DFT results

Within DFT (r2SCAN), RbSeF5 (Pnma) is found to have a mean onsite force constant of the rubidium atoms of 32 N/m, a mean onsite force constant of the selenium atoms of 508 N/m and a mean onsite force constant of the fluorine atoms of 123 N/m.
InGa2MoO6 (C2/c) was studied in r²SCAN+U, where its mean onsite force constant of the indium atoms equals 285 N/m, its mean onsite force constant of the gallium atoms equals 352 N/m, its mean onsite force constant of the molybdenum atoms equals 360 N/m and its mean onsite force constant of the oxygen atoms equals 235 N/m.
Within DFT (r2SCAN), BaNd2In2O7 (P42/mnm) is found to have a mean onsite force constant of the barium atoms of 87 N/m, a mean onsite force constant of the neodymium atoms of 207 N/m, a mean onsite force constant of the indium atoms of 300 N/m and a mean onsite force constant of the oxygen atoms of 148 N/m.
orthorhombic PdSn was studied in DFT (r2SCAN), where its mean onsite force constant of the palladium atoms equals 103 N/m and its mean onsite force constant of the tin atoms equals 123 N/m.
Within DFT (r2SCAN), SiO2 (R-3) is found to have a mean onsite force constant of the silicon atoms of 801 N/m and a mean onsite force constant of the oxygen atoms of 423 N/m.
Within DFT (r2SCAN), Ba2Cu(PO4)2 (C2/m) is found to have a mean onsite force constant of the barium atoms of 105 N/m, a mean onsite force constant of the copper atoms of 226 N/m, a mean onsite force constant of the phosphorus atoms of 991 N/m and a mean onsite force constant of the oxygen atoms of 319 N/m.
Within DFT (r2SCAN), Fe2HfGe (Fm-3m) is found to have a mean onsite force constant of the iron atoms of 200 N/m, a mean onsite force constant of the hafnium atoms of 282 N/m and a mean onsite force constant of the germanium atoms of 163 N/m.
Ag2GeF6 (P21/c) was studied in DFT (r2SCAN), where its mean onsite force constant of the silver atoms equals 51 N/m, its mean onsite force constant of the germanium atoms equals 584 N/m and its mean onsite force constant of the fluorine atoms equals 145 N/m.
SrPb2O2Se (P21/m) was studied in DFT (r2SCAN), where its mean onsite force constant of the strontium atoms equals 90 N/m, its mean onsite force constant of the lead atoms equals 149 N/m, its mean onsite force constant of the oxygen atoms equals 136 N/m and its mean onsite force constant of the selenium atoms equals 50 N/m.
Within r²SCAN+U, K2Zn4Mn2Si4O15 (Imm2) is found to have a mean onsite force constant of the potassium atoms of 49 N/m, a mean onsite force constant of the zinc atoms of 175 N/m, a mean onsite force constant of the manganese atoms of 183 N/m, a mean onsite force constant of the silicon atoms of 735 N/m and a mean onsite force constant of the oxygen atoms of 296 N/m.
KNaS (Pnma) was studied in DFT (r2SCAN), where its mean onsite force constant of the potassium atoms equals 33 N/m, its mean onsite force constant of the sodium atoms equals 42 N/m and its mean onsite force constant of the sulfur atoms equals 59 N/m.
Within DFT (r2SCAN), RbB3N2H12 (P21/c) is found to have a mean onsite force constant of the rubidium atoms of 27 N/m, a mean onsite force constant of the boron atoms of 517 N/m, a mean onsite force constant of the nitrogen atoms of 806 N/m and a mean onsite force constant of the hydrogen atoms of 186 N/m.
Within DFT (r2SCAN), SrGaS3 (P-1) is found to have a mean onsite force constant of the strontium atoms of 62 N/m, a mean onsite force constant of the gallium atoms of 187 N/m and a mean onsite force constant of the sulfur atoms of 126 N/m.
Cu2Al2Te3Se (C2) was studied in r²SCAN+rVV10, where its mean onsite force constant of the copper atoms equals 66 N/m, its mean onsite force constant of the aluminum atoms equals 144 N/m, its mean onsite force constant of the tellurium atoms equals 139 N/m and its mean onsite force constant of the selenium atoms equals 138 N/m.
Within DFT (r2SCAN), NaScSi2O6 pyroxene is found to have a mean onsite force constant of the sodium atoms of 52 N/m, a mean onsite force constant of the scandium atoms of 293 N/m, a mean onsite force constant of the silicon atoms of 728 N/m and a mean onsite force constant of the oxygen atoms of 325 N/m.
IrWO6 (P21/c) was studied in DFT (r2SCAN), where its mean onsite force constant of the iridium atoms equals 791 N/m, its mean onsite force constant of the tungsten atoms equals 357 N/m and its mean onsite force constant of the oxygen atoms equals 246 N/m.
Cu3Si (Pm-3m) was studied in DFT (r2SCAN), where its mean onsite force constant of the copper atoms equals 110 N/m and its mean onsite force constant of the silicon atoms equals 110 N/m.
Ag2MgSiS4 (I-4) was studied in DFT (r2SCAN), where its mean onsite force constant of the silver atoms equals 43 N/m, its mean onsite force constant of the magnesium atoms equals 110 N/m, its mean onsite force constant of the silicon atoms equals 292 N/m and its mean onsite force constant of the sulfur atoms equals 154 N/m.
Cu2TiSe3 (C2/m) was studied in DFT (r2SCAN), where its mean onsite force constant of the copper atoms equals 87 N/m, its mean onsite force constant of the titanium atoms equals 150 N/m and its mean onsite force constant of the selenium atoms equals 132 N/m.
Sr3CaMnO6 (R-3c) was studied in r²SCAN+U, where its mean onsite force constant of the strontium atoms equals 126 N/m, its mean onsite force constant of the calcium atoms equals 193 N/m, its mean onsite force constant of the manganese atoms equals 415 N/m and its mean onsite force constant of the oxygen atoms equals 153 N/m.
Ca2MgS3 (P-3m1) was studied in DFT (r2SCAN), where its mean onsite force constant of the calcium atoms equals 98 N/m, its mean onsite force constant of the magnesium atoms equals 60 N/m and its mean onsite force constant of the sulfur atoms equals 99 N/m.
C2H8CaO6P2 (C2/c) was studied in r²SCAN+rVV10, where its mean onsite force constant of the calcium atoms equals 127 N/m, its mean onsite force constant of the hydrogen atoms equals 218 N/m, its mean onsite force constant of the carbon atoms equals 784 N/m, its mean onsite force constant of the phosphorus atoms equals 977 N/m and its mean onsite force constant of the oxygen atoms equals 380 N/m.
Within DFT (r2SCAN), TiIrZnAl (F-43m) is found to have a mean onsite force constant of the titanium atoms of 214 N/m, a mean onsite force constant of the iridium atoms of 156 N/m, a mean onsite force constant of the zinc atoms of 96 N/m and a mean onsite force constant of the aluminum atoms of 141 N/m.
Within r²SCAN+rVV10, Bi2GeS4 (Pnma) is found to have a mean onsite force constant of the bismuth atoms of 99 N/m, a mean onsite force constant of the germanium atoms of 73 N/m and a mean onsite force constant of the sulfur atoms of 85 N/m.